First-principles data

LaRuIn2 intermetallic (Cmcm)
functional: r2SCAN
shear modulus: 24.5 GPa
Young's modulus: 66.3 GPa
Poisson ratio: 0.35
density: 8.39 g/cm³
hydrostatic bulk modulus: 75.6 GPa
universal anisotropy index: 7.8

Ti6FeZn intermetallic (I4/mmm)
functional: r2SCAN
shear modulus: 47.7 GPa
Young's modulus: 124 GPa
Poisson ratio: 0.30
density: 5.36 g/cm³
hydrostatic bulk modulus: 99.3 GPa
universal anisotropy index: 3.0

MgNi2Sn2 intermetallic (Pmmn)
functional: r2SCAN
shear modulus: 53.9 GPa
Young's modulus: 138 GPa
Poisson ratio: 0.28
density: 7.32 g/cm³
hydrostatic bulk modulus: 102 GPa
universal anisotropy index: 0.10

Pt2HfIn intermetallic (P6_3/mmc)
functional: r2SCAN
shear modulus: 49.4 GPa
Young's modulus: 136 GPa
Poisson ratio: 0.38
density: 15.3 g/cm³
hydrostatic bulk modulus: 184 GPa
universal anisotropy index: 1.0

Sc2Au4Zn5 intermetallic (Fmmm)
functional: r2SCAN
shear modulus: 40.3 GPa
Young's modulus: 108 GPa
Poisson ratio: 0.34
density: 10.2 g/cm³
hydrostatic bulk modulus: 111 GPa
universal anisotropy index: 1.4

bismuth indium sulfide Bi3In3S8 (R-3m)
functional: r2SCAN+rVV10
shear modulus: 10.1 GPa
Young's modulus: 28.7 GPa
Poisson ratio: 0.42
density: 5.50 g/cm³
hydrostatic bulk modulus: 59.8 GPa
universal anisotropy index: 0.19

CrNi15Al4 (P4/mmm)
functional: r2SCAN
shear modulus: 103 GPa
Young's modulus: 264 GPa
Poisson ratio: 0.28
density: 7.90 g/cm³
hydrostatic bulk modulus: 202 GPa
universal anisotropy index: 1.1

Ni5Rh2Ir intermetallic (I4/mmm)
functional: r2SCAN
shear modulus: 108 GPa
Young's modulus: 281 GPa
Poisson ratio: 0.30
density: 11.9 g/cm³
hydrostatic bulk modulus: 231 GPa
universal anisotropy index: 0.50

terbium cobalt boride TbCo4B4 (P4_2/nmc)
functional: r2SCAN
shear modulus: 117 GPa
Young's modulus: 301 GPa
Poisson ratio: 0.29
density: 8.40 g/cm³
hydrostatic bulk modulus: 236 GPa
universal anisotropy index: 0.67

FeNi6Zn (P4/mmm)
functional: r2SCAN
shear modulus: 94.0 GPa
Young's modulus: 244 GPa
Poisson ratio: 0.30
density: 9.00 g/cm³
hydrostatic bulk modulus: 201 GPa
universal anisotropy index: 1.2

Rb2Zr(IO3)6 (R-3)
functional: r2SCAN
shear modulus: 21.2 GPa
Young's modulus: 50.0 GPa
Poisson ratio: 0.18
density: 4.81 g/cm³
hydrostatic bulk modulus: 26.0 GPa
universal anisotropy index: 0.63

LaNi2Al3 intermetallic (Cmcm)
functional: r2SCAN
shear modulus: 61.4 GPa
Young's modulus: 154 GPa
Poisson ratio: 0.26
density: 5.54 g/cm³
hydrostatic bulk modulus: 105 GPa
universal anisotropy index: 0.30